Computed values

| Formula | Symmetry | Case | Theory | ¹⁷O A_iso [MHz] | Anisotropic part b of the ¹⁷O hyperfine interaction (A∥ = a_iso + 2b) [MHz] | ¹⁷O nuclear quadrupole coupling e²Qq/h [MHz] | Quadrupolar asymmetry parameter η_Q | Voronoi atomic spin population ρ [electrons] | PAW-sphere s spin population of the atom [electrons] |
|---|---|---|---|---|---|---|---|---|---|
| monoclinic HfO2 | P21/c | La on Hf's site next to Zr on Hf's site, charge +2, spin 3/2, about C1 symmetry, nucleus: O with 1 Zr at 2.05 Å, 1 Hf at 2.22 Å, 1 O at 2.31 Å and 1 La at 2.36 Å, 5.96 Å from the atom with the most spin | HSE06 hybrid DFT | -21.1 | -27.1 | -9.12 | 0.08 | 0.520 | 0.011 |